{"formula": "Au8Ge", "sg": "I4/mmm, no. 139", "case": "neutral Ge antisite on the Au site (next to 11 Au and 1 Ge), 27-atom cell", "xc": "DFT (PBEsol)", "DOS within ~0.4 eV of E_F [states/eV per atom]": 0.344}
{"formula": "TiNb5Mo6", "sg": "Immm", "case": "neutral Nb-on-Mo antisite (next to 6 Nb and 2 Ti), 24-atom cell", "xc": "DFT (PBEsol)", "DOS within ~0.4 eV of E_F [states/eV per atom]": 0.887}
{"formula": "AlAuTi", "sg": "I4mm, no. 107", "xc": "v2-sregTM", "DOS within ~0.2 eV of E_F [states/eV per atom]": 0.535, "average Fermi velocity [10⁵ m/s]": 4.061}
{"formula": "Mg3Ga2Al", "sg": "Ibam", "case": "(010) surface, 7.1 Å film", "xc": "HSE06 hybrid DFT", "calculated E_g [eV]": 0.0}
{"formula": "Pd3AgCu2", "sg": "P4/mmm", "case": "neutral Ag vacancy, 24-atom cell, from the pure elements", "xc": "HSE06 hybrid DFT", "remark": "doubtful: it includes the strain energy of another functional's geometry", "ΔE_f [eV]": 1.7}
{"formula": "O6SeW", "sg": "R-3, no. 148", "xc": "RPA@r2SCAN", "WO3–SeO3 mixing energy (R-3c endmembers as reference) [meV per atom]": -14.36}
{"formula": "HfN5NbZr3 (110) surface", "sg": "I4mm, no. 107", "case": "4.5 Å film", "xc": "optPBE-vdW", "E_vac − E_F [eV]": 3.1}
{"formula": "KLiZnTe2", "sg": "C2/m", "case": "(100) surface, 6.0 Å film", "xc": "DFT (PBEsol)", "valence band maximum below the vacuum level [eV]": 3.8}
{"formula": "Al3Ca2Rh", "sg": "R-3m, no. 166", "case": "neutral Rh antisite on the Al site, 24-atom cell, from the pure elements", "xc": "r2SCAN+SOC", "ΔE_f [eV]": -0.6}
{"formula": "InPSZn", "sg": "R3m, no. 160", "case": "Ga atom occupying a Zn lattice site, 1 in 7", "xc": "r2SCAN50", "calculated HOMO-LUMO gap [eV]": 2.499, "total spin magnetic moment of the cell [Bohr magnetons]": 1, "maximum local spin moment [Bohr magnetons]": 0.313}
{"formula": "S3TeW2", "case": "two-dimensional structure", "xc": "HISS", "remark": "doubtful", "EA [eV]": 4.2}
{"formula": "MnNiSe3", "sg": "R-3, no. 148", "xc": "MACE-MPA-0 (machine-learned potential)", "remark": "not the ground state", "ΔH_f [eV/atom]": -0.4}
{"formula": "Cs2H4Pd", "sg": "P4_2/mnm, no. 136", "case": "neutral Pd-site vacancy, 28-atom cell, from the pure elements", "xc": "MACE-MPA-0 (machine-learned potential)", "remark": "doubtful", "ΔE_f [eV]": 2.1}
{"formula": "Ca5Sr3 (11-20) surface", "sg": "R-3m, no. 166", "case": "10.0 Å film", "xc": "optB88-vdW", "E_vac − E_F [eV]": 2.6}
{"formula": "S8TaV2W", "sg": "P-6m2, no. 187", "case": "N atom occupying a S lattice site (site 4 of 4), 1 in 24", "xc": "DFT-LDA", "DOS within ~0.4 eV of E_F [states/eV per atom]": 0.557, "degree of spin polarisation around E_F [%]": -3.70, "total spin magnetic moment of the cell [Bohr magnetons]": 3.006, "maximum local spin moment [Bohr magnetons]": 0.542}
{"formula": "AlV15", "sg": "Pm-3m, no. 221", "case": "neutral B interstitial defect, 32-atom cell, V-rich", "xc": "DFT-LDA", "remark": "doubtful: it includes the strain energy of another functional's geometry", "ΔE_f [eV]": 0.0}
{"formula": "B4Y", "sg": "P4/mbm, no. 127", "case": "Ag atom occupying an Y lattice site, 1 in 8", "xc": "r2SCAN+SOC", "substitution energy E_sub [eV]": 4.9}
{"formula": "CuS2C2O6F6", "sg": "P-1", "case": "sheet, 1 layer", "xc": "HISS", "valence band maximum below the vacuum level [eV]": 9.4}
{"formula": "CuO", "sg": "P4_2/mmc, no. 131", "case": "Ga atom occupying a Cu lattice site, 1 in 16", "xc": "MACE-MPA-0 (machine-learned potential)", "substitution energy E_sub [eV]": -1.7}
{"formula": "GeMnTa (10-10) surface", "sg": "P-62m, no. 189", "case": "11.1 Å film", "xc": "HSE06 hybrid DFT", "remark": "doubtful", "E_vac − E_F [eV]": 4.2}
{"formula": "MnPd3Al4", "sg": "P4/mmm", "xc": "r2SCAN meta-GGA", "remark": "doubtful", "B_0 [GPa]": 142}
{"formula": "B3N2P", "sg": "C222, no. 21", "xc": "SCAN+rVV10", "calculated largest energy gap near the Fermi level [eV]": 1.659, "calculated HOMO-LUMO gap [eV]": 1.659}
{"formula": "Ca2IrGaO6", "sg": "C2/m", "xc": "rMS-RPBEl", "net magnetic moment μ [μB per atom]": 0.2}
{"formula": "Ge4PdRh3Sr2", "sg": "P-4m2, no. 115", "case": "neutral Ge-site vacancy (site 2 of 3), 30-atom cell", "xc": "HSE06 hybrid DFT", "DOS within ~0.4 eV of E_F [states/eV per atom]": 0.498}
{"formula": "CsMo3S3", "sg": "P63/m", "case": "(0001) surface, 4.4 Å film", "xc": "HISS+SOC", "calculated minimum direct band gap [eV]": 0.731}
{"formula": "Pd3Au4Bi", "sg": "I4/mmm", "case": "neutral Au vacancy, 32-atom cell, from the pure elements", "xc": "HSE06 hybrid DFT", "remark": "doubtful: it includes the strain energy of another functional's geometry", "ΔE_f [eV]": 0.9}
{"formula": "TiV5", "sg": "Cmmm, no. 65", "xc": "r2SCAN+D3(BJ)-ATM", "V/N [Å3/atom]": 14}
{"formula": "AgHfPd6", "sg": "P4/mmm, no. 123", "xc": "HSE06 hybrid DFT", "DOS within ~0.4 eV of E_F [states/eV per atom]": 0.510}
{"formula": "Sc5As4Se", "sg": "Immm", "case": "(010) surface, 5.4 Å film", "xc": "DFT (PBEsol)", "surface energy σ [J/m²]": 0.8}
{"formula": "Ge4S2SnTe3", "sg": "R3m, no. 160", "xc": "r2SCAN meta-GGA", "conduction-band effective mass [m₀]": 0.25}
{"formula": "rock-salt YS", "sg": "Fm-3m", "case": "(001) surface, 13.6 Å film", "xc": "r2SCAN+SOC", "remark": "doubtful: it includes the strain energy of another functional's geometry", "surface energy σ [J/m²]": 0.6}
{"formula": "CN3Nb2Zr2 (11-20) surface", "sg": "R3m, no. 160", "case": "7.9 Å film", "xc": "DFT (PBEsol)", "E_vac − E_F [eV]": 3.3}